Calculated properties

Q: What does r2SCAN + T-matrix and Boltzmann transport give for cobalt incorporated on the aluminum sublattice in zincblende aluminum antimonide (charge state -1, 3 unpaired electrons, free-carrier scattering neglected, defect concentration 1 × 10²⁰ cm⁻³) (remark: this method missed its lab check on dopants that give free carriers; the defect's scattering is probably a little low; leaves out scattering by the defect's spin or reorientation)?
A: The lattice thermal conductivity suppression (1 − κ_L/κ_L,0) at 300 K is 29 % and the extra thermal resistivity at T = 300 K is 6.7 m K/kW.

Q: What does HSE06 on r2SCAN+rVV10 geometries give for a 6-layer stack of WS2 in AbA BcB CaC AbA CaC AbA stacking (sites lettered from the bottom, anions in capitals) (remark: not checked against measurements)?
A: The electrostatic potential offset of layer 2 relative to layer 1 (averaged over each layer's atoms, layers labelled from the bottom) is -41.7 mV, the electrostatic potential offset of layer 3 relative to layer 2 (averaged over each layer's atoms, layers labelled from the bottom) is -49.2 mV, the electrostatic potential offset of layer 4 relative to layer 3 (averaged over each layer's atoms, layers labelled from the bottom) is -49.2 mV, the electrostatic potential offset of layer 5 relative to layer 4 (averaged over each layer's atoms, layers labelled from the bottom) is 48.5 mV and the electrostatic potential offset of layer 6 relative to layer 5 (averaged over each layer's atoms, layers labelled from the bottom) is -54.1 mV.